## Cs2Ag2Cd2Te3Se (C2, no. 5)
HSE results
theoretical minimum direct band gap: 1.695 eV

## Ga2Y2BN5 (Imm2)
DD-RSH-CAM results
theoretical minimum direct band gap: 2.203 eV